Computed values

Formula  Symmetry  Case  Theory  Remark  Result
Zr3SiN  Cmcm  (130) surface  r2SCAN meta-GGA  on (130), next to Zr  r²SCAN barrier height ΔE‡ for dissociating adsorbed H2O 0.29 eV; r2SCAN energy of H2O fragments coadsorbed on neighboring sites -2.62 eV; H2O dissociation TS energy (r2SCAN) -0.617 eV
Pd3AuGa4 intermetallic  R3  -  r2SCAN meta-GGA  -  density 10.85 g/cc; E_compound − E_competing phases 17 meV per atom; crystal binding energy relative to isolated atoms 3.92 eV per atom; density of states at the Fermi level 0.17 per eV per atom